DFT results

According to r2SCAN molecular dynamics, the recoil ejection of N from the surface of pristine (10-10) facet of AlN (kick 50° from the outward normal at a random open azimuth to the N atom, which has 3 N-Al bonds to the surface and is outermost, 0.93 nm² cell at 0 K, one trajectory after a recoil of 10.58 eV) has a kinetic energy of the nitrogen atom's motion normal to the surface at 7.17 fs into the trajectory of 4.00 eV, a kinetic energy of the nitrogen atom's motion normal to the surface at 14.41 fs into the trajectory of 2.69 eV, a kinetic energy of the nitrogen atom's motion normal to the surface at 24.37 fs into the trajectory of 1.67 eV, a kinetic energy of the nitrogen atom's motion normal to the surface at 34.81 fs into the trajectory of 1.15 eV, a kinetic energy of the nitrogen atom's motion normal to the surface at 49.42 fs into the trajectory of 0.74 eV and a kinetic energy of the nitrogen atom's motion normal to the surface at 66.58 fs into the trajectory of 0.49 eV. According to r2SCAN molecular dynamics, the recoil ejection of N from the surface of bare cubic TaN(100) (outward normal impulse on an outermost nitrogen atom bound to the surface via 5 tantalum neighbors, recoil energy 7.99 eV, one trajectory in a 0.77 nm² simulation cell at 0 K) has a kinetic energy of the nitrogen atom's motion normal to the surface at 5.21 fs into the trajectory of 7.30 eV, a kinetic energy of the nitrogen atom's motion normal to the surface at 10.87 fs into the trajectory of 5.52 eV, a kinetic energy of the nitrogen atom's motion normal to the surface at 16.46 fs into the trajectory of 3.53 eV, a kinetic energy of the nitrogen atom's motion normal to the surface at 25.55 fs into the trajectory of 1.62 eV, a kinetic energy of the nitrogen atom's motion normal to the surface at 38.98 fs into the trajectory of 0.79 eV and a kinetic energy of the nitrogen atom's motion normal to the surface at 55.73 fs into the trajectory of 0.54 eV. At the r2SCAN molecular dynamics level, the recoil ejection of N from the surface of pristine (100) facet of TiN (kick 25° from the outward normal at a random open azimuth to the N atom, which has 5 N-Ti bonds to the surface and is outermost, 0.71 nm² cell at 0 K, one trajectory after a recoil of 11.89 eV) shows a kinetic energy of the nitrogen atom's motion normal to the surface at 53.1 fs into the trajectory of 0.91 eV and a kinetic energy of the nitrogen atom's motion normal to the surface at 69.18 fs into the trajectory of 0.73 eV. According to r2SCAN molecular dynamics, the recoil ejection of N from the surface of rearranged form of amorphous Si3N4 with F and NH (kick along the outward normal to the N atom, which has 3 N-Si bonds to the surface and lies 1.35 Å below the highest atom, 1.16 nm² cell at 0 K, one trajectory after a recoil of 11.16 eV) (remark: a learned potential made the glass) has a kinetic energy of the nitrogen atom's motion normal to the surface at 4.48 fs into the trajectory of 9.10 eV, a kinetic energy of the nitrogen atom's motion normal to the surface at 9.86 fs into the trajectory of 4.93 eV, a kinetic energy of the nitrogen atom's motion normal to the surface at 17.83 fs into the trajectory of 1.85 eV, a kinetic energy of the nitrogen atom's motion normal to the surface at 28.33 fs into the trajectory of 0.92 eV and a kinetic energy of the nitrogen atom's motion normal to the surface at 44.83 fs into the trajectory of 0.51 eV.